Compound; Symmetry; Method; Result
LuAlO3; Pnma; DFT-r2SCAN; "position of the hole polaron level relative to the valence band edge 1.22 eV; stabilisation energy of the self-trapped hole relative to the delocalised hole 0.465 eV"
tetragonal Cs2AsCl5; I4mm; r²SCAN+rVV10; "position of the hole polaron level relative to the valence band edge 1.80 eV; stabilisation energy of the self-trapped hole relative to the delocalised hole 0.74 eV"
trigonal TlTiSbO6; P312; DFT-r2SCAN; "position of the hole polaron level relative to the valence band edge 1.51 eV; stabilisation energy of the self-trapped hole relative to the delocalised hole 0.547 eV"
rhombohedral BaNb2V2O11; R-3m; DFT-r2SCAN; "position of the hole polaron level relative to the valence band edge 1.75 eV; stabilisation energy of the self-trapped hole relative to the delocalised hole 0.76 eV; STH level depth on oxygen 1.75 eV"
NaErP2S6; P-1; DFT-r2SCAN; "position of the hole polaron level relative to the valence band edge 0.49 eV; stabilisation energy of the self-trapped hole relative to the delocalised hole 0.17 eV"
rhombohedral Sr3Sc(BO3)3; R-3; DFT-r2SCAN; "position of the hole polaron level relative to the valence band edge 2.27 eV; stabilisation energy of the self-trapped hole relative to the delocalised hole 0.93 eV"
tetragonal Ba3Sc2O6; I4/mmm; DFT-r2SCAN; "position of the hole polaron level relative to the valence band edge 1.03 eV; stabilisation energy of the self-trapped hole relative to the delocalised hole 0.30 eV; STH level depth on oxygen 1.03 eV"
orthorhombic Ba2WO5; Pnma; DFT-r2SCAN; "position of the hole polaron level relative to the valence band edge 2.33 eV; stabilisation energy of the self-trapped hole relative to the delocalised hole 0.96 eV"
SrO2; I4/mmm; DFT-r2SCAN; "position of the hole polaron level relative to the valence band edge 2.30 eV; stabilisation energy of the self-trapped hole relative to the delocalised hole 0.98 eV; STH level depth on oxygen 2.30 eV"
K6CdBr8; Fm-3m; r²SCAN+rVV10; "position of the hole polaron level relative to the valence band edge 2.38 eV; stabilisation energy of the self-trapped hole relative to the delocalised hole 0.87 eV; activation energy for hole hopping 0.16 eV"
Hf3GeO8; I-42m; DFT-r2SCAN; "position of the hole polaron level relative to the valence band edge 1.52 eV; stabilisation energy of the self-trapped hole relative to the delocalised hole 0.49 eV; STH level depth on oxygen 1.52 eV"
monoclinic Ba2SiS4; P2_1/m; r²SCAN+rVV10; "position of the hole polaron level relative to the valence band edge 1.08 eV; stabilisation energy of the self-trapped hole relative to the delocalised hole 0.406 eV"
tetragonal K3Nb(O2)4; I-42m; DFT-r2SCAN; "position of the hole polaron level relative to the valence band edge 2.66 eV; stabilisation energy of the self-trapped hole relative to the delocalised hole 1.21 eV; STH level depth on oxygen 2.66 eV"
orthorhombic BiMg2VO6; Cmcm; DFT-r2SCAN; "position of the hole polaron level relative to the valence band edge 1.94 eV; stabilisation energy of the self-trapped hole relative to the delocalised hole 0.392 eV"
Ba2Bi2O5; P21/c; DFT-r2SCAN; "position of the hole polaron level relative to the valence band edge 1.05 eV; stabilisation energy of the self-trapped hole relative to the delocalised hole 0.38 eV"
monoclinic Sr2SiS4; P2_1/m; r²SCAN+rVV10; "position of the hole polaron level relative to the valence band edge 1.83 eV; stabilisation energy of the self-trapped hole relative to the delocalised hole 0.559 eV"